1. adsorbed B2H6 on unpassivated Si(100) with a p(2×2) buckled-dimer reconstruction, 0.85 intact molecules per nm²: r²SCAN+rVV10 (remark: at best metastable, as a reacted form is lower in r2SCAN+rVV10) shortest interfacial H-Si bond, adsorbate H to substrate Si 1.87 angstrom, largest B-H bond length change, adsorbed minus free molecule 0.050 angstrom
2. Si2H6 adsorbed on (112)-oriented, Si-terminated tetragonal MoSi2 after prior adsorption of 12.1 O atoms/nm², A = 1.24 nm²: rev-vdW-DF2 (remark: the surface itself rearranges; the layer has a lower arrangement that the search missed; may include a further rebuilding of the surface) nearest-neighbour H_ads–Si_surf distance 1.81 angstrom, maximum Si–H bond distance in the adsorbate 1.55 angstrom, intramolecular Si–Si bond length of the adsorbed species 2.35 angstrom